{"formula": "monoclinic HfO2(-111) fluorinated to 18.3 F atoms/nm²", "case": "Si atom (bonded to 3 H and N; Si-N 1.75 Å; one of 2 alike) of intact adsorbed trisilylamine, coverage 0.76 per nm²", "xc": "r2SCAN+rVV10", "remark": "the surface is metastable, as it has a lower form; a bond of the surface opens", "smallest bonded Si–H distance [Å]": 1.48, "distance from Si to its farthest bonded H neighbor [Å]": 1.49, "height h above the top non-H atom of the adsorbate-free slab [Å]": 2.4}